DFT results

Task: estimate the transition-state theory on RPBE with r²SCAN+rVV10's prefactor result for a single Cu adatom on Cu(100) with 25% of the surface-layer atoms replaced by Sb (remark: not checked against measurements; the adatom is metastable, as it's lower once it enters or rearranges the surface; the added element's arrangement is assumed).
Answer: rate constant k_hop(25 °C) per path, easiest direction 6.8e+06 s⁻¹, rate constant k_hop(100 °C) per path, easiest direction 9.7e+07 s⁻¹, rate constant k_hop(250 °C) per path, easiest direction 2e+09 s⁻¹ and rate constant k_hop(400 °C) per path, easiest direction 1.1e+10 s⁻¹

Q: What does transition-state theory on r²SCAN+rVV10 with PBEsol's prefactor give for a single Ru adatom on two layers of pseudomorphic Rh on Ru(0001) (remark: not checked against measurements; the program warned about an electronic state; functionals disagree on its spin; the slab's magnetism may be an artefact; the added element's arrangement is assumed)?
A: The rate constant k_hop(25 °C) per path, easiest direction is 2.9e+09 s⁻¹, the rate constant k_hop(100 °C) per path, easiest direction is 1.3e+10 s⁻¹, the rate constant k_hop(250 °C) per path, easiest direction is 6.6e+10 s⁻¹ and the rate constant k_hop(400 °C) per path, easiest direction is 1.7e+11 s⁻¹.